Computed values

crystal  space group  system  functional  onset of the high-absorption region (α ≥ 10/μm) [eV]  R(589 nm) [%]  optical constant n at 589 nm  optical extinction coefficient at a wavelength of 589 nm  optical constant n at 193 nm  optical extinction coefficient at a wavelength of 193 nm  measured
CSe  Pnma  at 0.5 GPa  HSE06+D3  4.050  10.87  1.984  0.000  1.044  1.227  -
SeO2  Pmc21  -2% biaxial strain in the (010) plane  HSE06+D3  5.682  10.05  1.928  0.000  2.522  0.912  unstrained SeO2 (P42/mbc): refractive index = 1.76 (at 589 nm)
Au$_{3}$Rb$_{2}$CsSb$_{2}$  R-3m, No. 166  -  r²SCAN  2.024  39.48  4.229  0.781  1.206  1.234  -
Sr$_{2}$ZnPBi  Cmc2$_{1}$, No. 36  at 4 GPa  EV93  1.693  39.26  4.156  0.884  1.265  1.898  -
PtHfSr$_{2}$O$_{6}$  Fm-3m, No. 225  at 5 GPa  r²SCAN  4.335  15.76  2.316  0.000  2.521  1.177  -
HfBaAs$_{2}$O$_{8}$  P-3m1, No. 164  -  r²SCAN  5.795  8.058  1.793  0.000  2.362  0.525  -
TiS2O6  P-3m1  -  rev-vdW-DF2  2.854  19.39  2.574  0.035  1.507  0.258  -
Kr  Fm-3m  at 6 GPa  HSE06+D3  9.973  5.153  1.587  0.000  1.699  0.000  Kr (solid, Fm-3m) at ambient pressure: refractive index = 1.367 (at 589 nm, 67 K)
tantalum pentoxide  Pnma, No. 62  -  LC-ωPBE  10.22  7.483  1.753  0.000  1.875  0.000  Ta2O5 (phase not stated): refractive index = 2.28 (at 400 nm)
reidite (zirconium silicate)  -  -  HSE  6.247  10.31  1.946  0.000  2.403  0.278  ZrSiO4 (phase not stated): refractive index = 1.94 (average index)
NiBaCl$_{6}$  R-3m, No. 166  at 1 GPa  BEEF-vdW  0.803  14.67  1.227  0.890  2.112  0.294  -
cinnabar-type mercury selenide  -  +3.6% shear strain between [11-20] and [1-100]  HSE06+D3(BJ)  2.652  31.49  3.552  0.132  1.221  2.036  unstrained HgSe (F-43m): refractive index = 3.46 (at 589 nm)
cesium lead iodide  Cmcm, No. 63  -  r²SCAN  2.973  17.11  2.411  0.000  1.818  0.625  CsPbI3 (phase not stated): refractive index = 2.46 (at 435 nm)
CaGe$_{3}$Te$_{4}$  Pm, No. 6  -  GW (G0W0 from r2SCAN)  1.179  52.05  4.309  2.786  1.099  2.031  -
In$_{5}$BAs$_{6}$  Pm, No. 6  +2% biaxial strain in the (001) plane  TASK  1.809  34.29  3.659  0.753  1.692  2.255  -
MgSrO$_{4}$  C2, No. 5  +1.5% biaxial strain in the (100) plane  HSE  5.595  6.544  1.688  0.000  1.940  0.255  -
WScN$_{3}$  Pmc2$_{1}$, No. 26  -  RS-DDH  2.953  30.77  3.491  0.000  2.328  2.141  -
Mg$_{2}$AsN$_{3}$  Cmc2$_{1}$, No. 36  +1.12% shear strain between [100] and [001]  LAK  5.010  12.54  2.096  0.000  2.519  0.780  -
Ni$_{2}$Se$_{3}$  Cmcm, No. 63  -  rev-vdW-DF2  0.630  48.57  3.298  2.679  1.642  1.411  -
ordered RbNaLiSb$_{0.5}$P$_{0.5}$  Pm, No. 6  -  B1WC  2.383  26.01  3.059  0.250  0.910  1.187  -
Lu4Si3GeO14  R-3m  -  GGA-PBEsol  5.552  12.90  2.121  0.000  2.578  0.696  -
ordered Ga$_{0.4}$Al$_{0.6}$P  Cm, No. 8  -1.5% uniaxial strain along [100]  N12  3.166  28.82  3.318  0.000  1.327  2.852  -
Ga$_{2}$Ba$_{2}$O$_{5}$  Imma, No. 74  -  HSE  4.602  11.50  2.026  0.000  2.271  0.441  -
TaLi$_{7}$O$_{6}$  R3, No. 146  +1.5% shear strain between [0001] and [11-20]  HSE  6.436  7.822  1.776  0.000  2.592  0.122  -